{"compound": "LiFeAlH6", "space_group": "P31c, trigonal", "method": "the RPA on a reaction (on r2SCAN's orbitals)", "RPA mean reaction energy for full H2 release [eV per molecule]": 0.42}
{"compound": "Cs2SiH6", "space_group": "Fm-3m, cubic", "system": "reaction: emptying_H2", "method": "the RPA on a reaction (on r2SCAN's orbitals, with some energies from r2SCAN)", "remark": "with the correction of another form of a product", "RPA mean reaction energy for full H2 release [eV per molecule]": 0.72}